DFT results

## wurtzite AlN(0001) film sandwiched between two Pt(111) electrodes under short-circuit boundary conditions, 8 cation planes thick, fcc Pt strained to fit the film, abrupt single-domain model, with 1/3 N removed for each outermost cation at its top interface, polarized toward the top interface, at the interface that the polarization points toward
r2SCAN+rVV10 results
remark: not checked against measurements; an electrode reconstructed
areal density of contacts from the film's Al to the electrode's Pt: 24.0 per nm²
shortest length of contacts from the film's Al to the electrode's Pt: 2.39 Å
mean length of contacts from the film's Al to the electrode's Pt: 2.41 Å